1. monoclinic zirconium oxide, Pt_Zr center, spin state with total moment 1 μB for defect charge -3 and 0 μB for defect charge -4, metastable form of the defect at charge -4: HSE06 (remark: one charge is never the lowest (negative U); it has rearranged away from the named sites; the host also self-traps holes; such values missed their lab check) emission FWHM at 0 K for hole capture in charge state -4 0.47 eV
2. monoclinic gallia, N_O–Va_O, 3-fold Ga-coordinated O site (mean distance 1.91 Å) and 4-fold Ga-coordinated O site (mean distance 2.01 Å), total magnetic moment 1 μB for q = 0 and 0 μB for q = -1, metastable configuration for q = -1: r2SCAN (remark: one charge is never the lowest (negative U); the host also self-traps holes; such values missed their lab check) emission FWHM at 0 K for hole capture in charge state -1 0.49 eV
3. bixbyite In2O3 (space group Ia-3), N on O's site next to interstitial H, net spin 1 μB at charge +1 and 0 μB at charge 0, in a metastable form at charge +1: DD-r²SCAN (remark: one charge is never the lowest (negative U); such values missed their lab check) emission FWHM at 0 K for electron capture in charge state +1 0.51 eV
4. 4H-carborundum (space group P63mc, no. 186), P_C–C_i, at the h site of C, total magnetic moment 0 μ_B for q = +1 and 1 μ_B for q = 0: DD-r²SCAN (remark: may be a broken-symmetry spin state; it has rearranged away from the named sites; such values missed their lab check) emission FWHM at 0 K for hole capture in charge state 0 0.35 eV
5. magnesium monoxide (MgO) (space group Fm-3m, no. 225), Cr_Mg center, total magnetization (μB): 3 for q = +1, 4 for q = 0: HSE06 (remark: such values missed their lab check) emission FWHM at 0 K for hole capture in charge state 0 0.77 eV
6. beta-Si3N4 (space group P63/m), C on Si's site next to Ti on Si's site, net spin 0 μB at charge -2 and 1 μB at charge -3, in a metastable form at charge -3: DD-r²SCAN (remark: the spin is unsure; such values missed their lab check) emission FWHM at 0 K for electron capture in charge state -2 0.54 eV, emission FWHM at 0 K for hole capture in charge state -3 0.55 eV
7. diamond cubic elemental silicon (space group Fd-3m, no. 227), Se_Si–Te_Si, total magnetization (μB): 1 for q = +1, 0 for q = 0: DD-r²SCAN (remark: depends on the cell's size; such values missed their lab check) emission FWHM at 0 K for electron capture in charge state +1 0.03 eV, emission FWHM at 0 K for hole capture in charge state 0 0.04 eV
8. hafnium zirconate (HfZrO4) (space group Pc, no. 7), Va_O–Va_O, on the O site with 2 Hf + 1 Zr neighbours at a mean 2.11 Å and the O site with 2 Hf + 2 Zr neighbours at a mean 2.19 Å, net spin 0 μB at charge +2 and 1 μB at charge +1: HISS (remark: a lower electronic state was found; such values missed their lab check) emission FWHM at 0 K for electron capture in charge state +2 0.50 eV